DFT results

At the GGA-PBEsol level, RbGeCl3 (#148) shows a shear modulus (Hill average) of 1.63 GPa, a Young's modulus (Hill average) of 4.58 GPa, an elastic constant C11 of 9.33 GPa, an elastic constant C12 of 7.69 GPa and an elastic constant C13 of 6.80 GPa.
At the r2SCAN+SOC level, URhGa5 (#123) ([100] axis strained by +2.4%, remaining dimensions unchanged) shows a calculated band gap of 0.00 eV.
At the GGA-PBEsol level, Ag5Al6 (#71) (under an applied pressure of 3 GPa) shows a longest distance from Al to its first shell of neighbours of 3.191 Å and a change in volume of -3.089 %.
At the GGA-PBEsol level, La2Pt8NiPd (#191) (under biaxial strain of +1% in the (10-10) plane) shows a density of states within about 0.4 eV of the Fermi level of 0.734 states/eV per atom, an energy relative to the unstrained cell of 3.555 meV/atom and a mean in-plane stress, positive in tension of 3.070 GPa.
According to HSE, Sc2PdAg (#225) has a volume of 19.1 Å³ per atom.
At the MS-B86bl level, Ca2Au4GaGe3 (#115) (using the Ba2Au4GaGe3 cell parameters) shows a density of states within about 0.2 eV of the Fermi level of 0.443 states/eV per atom.
According to r²SCAN, Ti3Sn (#221) (under biaxial strain of +1.6% in the (001) plane) (remark: doubtful: the average over energy may be far from the value at the Fermi level itself, and can even change the other way) has a density of states within about 0.2 eV of the Fermi level of 1.234 states/eV per atom.
According to GGA-PBEsol, Zr2CoIn8 (#123) has a bulk modulus of 89 GPa.
At the LDA (VWN) level, Ni2CuSn (#123) (using the Pd2CuSn cell parameters) shows a net magnetic moment of 0.00 μB per atom.
According to HSEsol, Fr3HBr2 (#164) has a calculated band gap of 3.43 eV.
According to r²SCAN, PbCdS2 (#122) has a formation energy of -0.59 eV per atom.
According to M06-2X, InYAl2N4 (P3m1) (-1.5% biaxial strain in the (0001) plane) has a calculated smallest direct gap of 5.191 eV.